| crystal | symmetry | method | average volume per atom [A^3/atom] |
|---|---|---|---|
| V₃Ta₂NbC₆ | P-6, no. 174 | GGA-PBEsol | 11.1 |
| Zn₂GeSiN₄ | Pc, no. 7 | GGA-PBE | 11.1 |